First-principles data

Zn4CoMnGe3Te9 in Cm
functional: r2SCAN meta-GGA
shear modulus: 22 GPa
Young's modulus E: 56 GPa

ReTiPb2O6 in C2/m, #12
functional: r2SCAN meta-GGA
shear modulus: 64 GPa
Young's modulus E: 174 GPa